{"compound": "Lu12AsPS8", "space_group": "Amm2", "method": "r²SCAN", "avg. distance from P to its 8 NNs [Å]": 2.905}
{"compound": "Hf2Cu2SnSiAsP", "space_group": "I212121", "method": "r²SCAN", "avg. distance from P to its 8 NNs [Å]": 2.608}